We ran r2SCAN+rVV10 on cesium lead plutonium sulfide (CsPbPuS3) (P2_1/m, monoclinic) and found that its magnetisation μ0M is 0.32 T.
We ran r2SCAN+rVV10 on potassium plutonium bromide (KPu3Br8) (Pm-3m, cubic) and found that its magnetisation μ0M is 0.52 T and its spin polarisation at the Fermi level is 100 %.
We ran r2SCAN+rVV10 on strontium indium neptunium chloride (SrIn2NpCl8) (P2/m, monoclinic) and found that its magnetisation μ0M is 0.11 T and its spin polarisation at the Fermi level is 56 %.
When La5ScZn4 (P4/mmm) is calculated with DFT (r2SCAN), the magnetisation μ0M is 0.014 T and the spin polarisation at the Fermi level is 12 %.
When calcium vanadium oxide (CaV4O8) (Cm, monoclinic) is calculated with DFT (r2SCAN), the magnetisation μ0M is 0.50 T and the spin polarisation at the Fermi level is 100 %.
When orthorhombic La4Ni3O10 (Cmce, orthorhombic) is calculated with DFT (r2SCAN), the magnetisation μ0M is 0.23 T and the spin polarisation at the Fermi level is 100 %.
We ran r2SCAN+rVV10 on GdBr2F (P6_3/mmc, hexagonal) and found that its magnetisation μ0M is 0.84 T.
When VOSe (P3m1, trigonal) is calculated with r2SCAN+rVV10, the magnetisation μ0M is 0.29 T and the spin polarisation at the Fermi level is 82 %.
When 3R-AgNiO2 is calculated with DFT (r2SCAN), the magnetisation μ0M is 0.26 T and the spin polarisation at the Fermi level is 100 %.
We ran r2SCAN+U on CuMn3(PO4)4 (Pm, monoclinic) and found that its magnetisation μ0M is 0.44 T and its spin polarisation at the Fermi level is 100 %.
We ran r2SCAN+U on Ruddlesden-Popper Sr3Fe2O7 and found that its magnetisation μ0M is 0.62 T and its spin polarisation at the Fermi level is 100 %.
When USeCl (P-1, triclinic) is calculated with r2SCAN+rVV10, the magnetisation μ0M is 0.41 T.
We ran DFT (r2SCAN) on double perovskite Sr2NiReO6 and found that its magnetisation μ0M is 0.29 T and its spin polarisation at the Fermi level is 99 %.
When titanium tantalum oxide (Ti5TaO12) (C2/m, monoclinic) is calculated with DFT (r2SCAN), the magnetisation μ0M is 0.061 T and the spin polarisation at the Fermi level is 91 %.
We ran DFT (r2SCAN) on copper vanadium oxide (CuV2O6) (P-1, triclinic) and found that its magnetisation μ0M is 0.11 T.